Q: What does r²SCAN give for Li2Cu [P6/mmm]?
A: The V/N is 14 Å^3/atom.

Task: estimate the TASK result for AlF$_5$Sn [P2$_1$/c, no. 14].
Answer: TASK-calculated energy separation between the lowest direct gap and the fundamental gap 0.03 eV

Task: estimate the r²SCAN result for DyO$_{19}$Ta$_7$ [P$\bar{6}$c2, no. 188].
Answer: Λ$_{50}$ at 300 K (phonon BTE, r2SCAN) 13.8 nm, average lattice thermal conductivity κ$_L$ at 300 K without isotope scattering (Boltzmann transport equation, r2SCAN) 2.38 W m⁻¹ K⁻¹ and 4ph scattering rate Γ$_{4ph}$ normalised by the total rate for heat-carrying modes at 300 K (BTE with r2SCAN force constants) 13.7 %

Q: What does r²SCAN give for C40 Si$_2$V [P6$_2$22, no. 180] (remark: the magnetic order is undecided)?
A: The maximum local moment m$_{max}$ is 0.18 μB, the spontaneous magnetization is 0.06 T, the modulus of the electron spin polarization P(E$_F$) is 16 % and the magnetic energy difference ΔE = E$_{other}$ − E$_{FM}$ (lowest-energy other order) is 1 meV per magnetic atom.